Calculated properties

compound; space group; case; functional; remark; result
the reaction CH3OH* → CH3O* + H* on Mo(321) precovered with 3.0 (CH3)3CN per nm²; -; 1.67 nm² cell; harmonic transition-state theory on RPBE//rev-vdW-DF2; "the layer has a lower arrangement that the search missed; the search may have missed a lower arrangement of the layer; any barrier to entering the layer is left out"; common logarithm of the reaction probability per surface collision from the gas phase at 300 °C, layer blocking not included -6.3
Mg segregated at the Σ7 (321)[-111] symmetric tilt grain boundary in fcc Rh; -; substituting for Rh 1.9 Å from the boundary plane, one solute atom per 0.81 nm²; r2SCAN; this method missed its lab check; dopant or impurity segregation energy, bulk Rh substitutional site as zero (negative if trapped) -0.18 eV
reaction Ni(dmap)2* → Ni(CH3N(CH3)CHCH(CH3)O)(dmap)* + H* on Ni/Si-terminated NiSi(111) precovered with 3.9 CH3 per nm²; -; 1.54 nm² cell, dmap: 1-dimethylamino-2-propoxide; r²SCAN+rVV10//rev-vdW-DF2; "the same calculation in rev-vdW-DF2 missed its lab check on clean surfaces' barriers; a bond is so stretched that an adsorbate may be little more than its pieces; the layer rearranges into a higher form than its reference, and a lower one may exist"; activation barrier relative to the adsorbed reactant 2.10 eV
SiHCl3* → SiHCl2* + Cl* on a RuSi(110) slab (CsCl type, Ru/Si-terminated) with a preadsorbed Si coverage of 14.4 nm⁻²; -; 0.97 nm² cell; RPBE//rev-vdW-DF2; "the surface itself rearranges; the reactant is unbound in this method, so this means little"; activation barrier relative to the adsorbed reactant 0.98 eV
Mg3CdTe4; P-43m; Cr_i defect, an ordered alloy; r²SCAN+rVV10; -; "shortest Cr–Te bond length, q = +2 2.74 angstrom; shortest Cr–Te bond length, q = +1 2.81 angstrom; shortest Cr–Cd bond length, q = 0 2.67 angstrom"
bare anatase TiO2(101); -; ordered monolayer of the phosphonic acid C12H24F3O3P (R-PO(OH)2 → RPO3H* + H*, R = 12,12,12-trifluorododecyl, H* on a surface anion); optB88-vdW on rev-vdW-DF2 geometries; "not checked against measurements; a small difference, which magnifies errors; at one density or more, protons moved, so the layer isn't quite the equation's product"; incremental reaction energy per added molecule (3.45 → 3.88 nm⁻², negative if exothermic) -3.1 eV
diffusion of Mn along the (11-22)[1-100] symmetric tilt GB in hcp Ru; -; -; r2SCAN; this method missed its lab check; "relative energy of substitutional Mn, referenced to the most stable Mn state there 0.00 eV; relative energy of the substitutional Mn–vacancy pair on Ru sites, referenced to the most stable Mn state there 2.20 eV; energy of interstitial or interstitialcy Mn above the most favourable Mn configuration there 3.14 eV"
Ni2Al3; P-3m1; N randomly substituted for Ni, 6.0 per 100 lattice sites, or 15% of the Ni sites; PBEsol; many defects may have changed form on relaxing; "typical N–N NN distance 2.97 angstrom; typical separation of N from its nearest Ni neighbour 3.33 angstrom; typical separation of N from its nearest Al neighbour 1.89 angstrom; typical Ni–Ni NN distance 2.66 angstrom; typical separation of Ni from its nearest Al neighbour 2.38 angstrom; typical Al–Al NN distance 2.70 angstrom"
Co(CO)(NO)* → Co(NO)* + CO* on O-precovered (11.0 nm⁻²) Al/Co-terminated CoAl(110); -; 0.91 nm² cell; optB88-vdW//rev-vdW-DF2; "the same calculation in rev-vdW-DF2 missed its lab check on clean surfaces' barriers; the surface itself rearranges; the layer rearranges into a higher form than its reference, and a lower one may exist; the program warned about an electronic state"; ETS − E(separately adsorbed products) 0.99 eV
(100)-oriented Si0.5Ge0.5 with a bare surface (tilted dimers, p(2×2) superstructure); -; "C atom (bonded to H and 2 C; one of 3 alike) of intact adsorbed pyridine, coverage 0.82 per nm²"; r²SCAN ΔSCF on r²SCAN+rVV10 geometries; "not checked against measurements; one random arrangement of the alloy"; initial-state part of the C 1s shift (relative to C bonded to H and 2 C in gaseous pyridine, a mean over 3 such atoms) 1.79 eV
amorphous 1:3:6 indium-gallium-zinc oxide; -; "Ga atom (bonded to 5 O; 3.73 Å from the defect) at an O vacancy with one H 4.0 Å away (charge -1; as H on metal; the missing O was bonded to 2 Ga and 2 Zn; the metals nearest to the vacant site are Ga at 1.3 Å, Zn at 1.8 Å, Zn at 2.0 Å, Zn at 3.1 Å and Ga at 3.6 Å)"; r2SCAN; "not checked against measurements; a learned potential made the glass; metals trap two of the electrons, and in HSE06 such forms are almost never as stable as charge +1; includes a lasting rearrangement of the glass; without the cell's charged background, about 0.2 eV higher per unit of positive charge; with the core hole its sign may differ"; "initial-state gallium 1s core-electron binding energy minus its mean value in the film without defects 0.25 eV; initial-state gallium 1s core-electron binding energy minus that of the same atom without the defect -0.01 eV"
TiN(111), with a full layer of NH in the places of the next N; -; "Si atom (in ClH2Si; bonded to 2 H and Cl, and to N of the surface) of the adsorbed product of the step N-H* + SiH2Cl2 → N-SiH2Cl* + HCl, coverage 1.08 per nm²"; PBEsol ΔSCF on r²SCAN+rVV10 geometries; "not checked against measurements; an idealized termination; the product may have lower forms"; work-function-corrected Si 2p3/2 BE shift (adsorbate-free surface Φ added) relative to Si coordinated by 2 H and 2 Cl in gas-phase SiH2Cl2 -4.68 eV
SiH3(NMe2) adsorbed on 4H-SiC(000-1), with one H on each top C atom; -; coverage 1.02 per nm², intact; r²SCAN+rVV10; -; "surface deformation energy 0.00 eV; adsorbate deformation energy 0.00 eV; interaction term of the adsorption energy, with adsorbate and surface in their deformed geometries -0.39 eV; change in nonlocal dispersion energy on adsorption -0.29 eV"
F⁻ attack on a Si(OSiH3)F2-OSiH3 cluster representing SiO2 with Si–O bond rupture in aqueous medium; -; 2 further explicit waters, etchant at 1 mol/L, associative path; ωB97M-V/SMD//B3LYP-D4; this method missed its lab check; "activation free energy at 25 °C (largest rise from the reactants or any earlier minimum) 64.7 kJ mol⁻¹; log₁₀(k_TST/s⁻¹) per bond (25 °C, [etchant] = 1 M) 1.5; dilute-limit log k at 25 °C (k = second-order Eyring rate constant per bond in M⁻¹ s⁻¹) 6.2"
inverse spinel Zn2SnO4; P4_122; Ga_Sn defect, with the pure elements as reservoirs; HSE06; not checked against measurements; "E_form (EF at midgap) 0.77 eV; stable charge state q at midgap EF -1 e; E_form at the VBM (q = +1) 0.60 eV; E_form at the VBM (q = -1) 2.43 eV"
hydroxyl-terminated α-Al2O3(0001) (15.3 μ-OH/nm²); -; "band of the rock of CH3 bonded to Si (the 2nd highest in wavenumber of 3 such; 2 modes per cell) at the reacting site before the step O-SiMe3* + TiCl4 → O-TiCl3* + SiMe3Cl (earlier: SiMe3(NMe2) binds at O-H and loses NMe2 as HNMe2), 1.4 nm² cell"; PBEsol; "not checked against measurements; rough, from few k-points"; integrated IR absorption intensity per cell, summed over both in-plane polarisations 430 km/mol
reaction Sc(MeCp)* + H* → Sc* + MeCpH* on Sc/Si-terminated ScSi(010) (axes c < a < b); -; MeCpH: 1-methylcyclopentadiene; RPBE//rev-vdW-DF2; "the saddle is only one stage's, and another may be higher; a lower path, on which other bonds change too, may exist; DFT didn't follow the whole path"; activation barrier with respect to the separately adsorbed reactants 2.62 eV
O vacancy with added H and OH near the interface of GeO2 on Ge(001); -; 0.4 Å into the amorphous GeO2 from interface 1; HSE06; "one site in one model; shallow levels aren't counted; a lower structure may be missing"; charge state stable for all Fermi levels in the Ge band gap 0.00 e
gas-phase ion-pair formation e⁻ + SbCl2(OSiMe3) → SbCl2⁻ + OSiMe3⁺ (rearranged) + e⁻; -; -; B2GP-PLYP-D3(BJ)//ωB97X-D3(BJ); "not checked against measurements; a ground state's spin is unsure"; thermochemical threshold at 0 K 8.05 eV
monoclinic ZrO2; P21/c; Bi on Zr's site, net spin 1 μB at charge 0 and 0 μB at charge -1; HISS; "one charge is never the lowest (negative U); such values missed their lab check"; emission bandwidth at 0 K for electron capture by a center of charge 0 0.63 eV
Mn-segregated Ru(0001)/wz-AlN(000-1) coincidence interface, N-terminated; -; one solute atom per 0.76 nm², matched at 4:3 surface cells, rotated by 30°, AlN strained by 0.5% and 0.5%; r2SCAN; "not checked against measurements; an idealized interface, with no sites tried inside the AlN; includes a transfer of charge that parted faces wouldn't have"; E_seg^FS, solute from a bulk substitutional site in Ru to the AlN fracture surface (negative = binding) -2.47 eV
NH2/NH-terminated β-Si3N4(0001) (6.0 and 6.0 nm⁻², respectively); -; "reaction N-Si(SiCl3)(NH2)2* + NH3 → N-Si(NH2)3* + SiHCl3 (co-reactant's ligand exchange; following N-H* + Si2Cl6 → N-Si(SiCl3)Cl2* + HCl and then N-Si(SiCl3)Cl2* + NH3 → N-Si(SiCl3)Cl(NH2)* + HCl and then N-Si(SiCl3)Cl(NH2)* + NH3 → N-Si(SiCl3)(NH2)2* + HCl; the grafted Si is bonded to one NH of the surface; SiCl3 = trichlorosilyl), 1.50 nm² cell"; r²SCAN+rVV10; -; reaction-induced change in the cell's outward surface dipole, with any gaseous byproduct removed, relative to the surface before the step 0.48 e Å
SiO2/Si0.75Ge0.25(001) strained to Si; -; "Ge atom (bonded to 3 Si at 2.42 to 2.59 Å and 1 Ge at 2.43 Å; 3.6 Å from the defect's centre; 6.5 Å into the Si0.75Ge0.25 from the other interface) at a Si vacancy (charge -1; spin moment 1 μB; 8.9 Å into the Si0.75Ge0.25 from the interface) in a stack"; HSE06 ΔSCF; "atoms' shifts narrowly missed their lab check; one small model of the interface; the alloy is an ordered stand-in; the mean of any spin-split line"; Ge 2p core-level shift relative to the same atom in the defect-free structure -0.53 eV
aqueous cleavage of the Si-O bond of Si(OH)2-O in the ring Si(OH)2O(SiH2O)4 (a cluster model of SiO2) by HF2⁻ with NH4⁺; -; 3 further explicit waters, etchant at 1 mol/L, its parts already together, associative path; B3LYP-D4/C-PCM; this method missed its lab check; Gibbs energy change at 25 °C on going from the structure at the foot of the ωB97M-V barrier to the one at its top 46.5 kJ mol⁻¹